Simulation summary

PET-OMat-S (machine-learned potential) predicts that MoW2GeSi5 (space group Cm) has a volume of 13.9 Å³ per atom. rev-vdW-DF2 predicts that Sn3GeO4 (space group Cm) has an electron effective mass of 0.32 electron masses. DFT-PBEsol gives Ti4Nb4C5 (space group Cm, no. 8) (biaxial ε∥ = +1.2%, (001) plane) a density of states within about 0.4 eV of the Fermi level of 0.480 states/eV per atom, an energy relative to the unstrained cell of 4.001 meV/atom and a mean in-plane stress, positive in tension of 4.273 GPa. DFT-PBEsol predicts that CoAgCu (space group P3m1, no. 156) (strained +1.5% in shear between [11-20] and [0001]) has a magnetic moment of 0.00 μB per atom.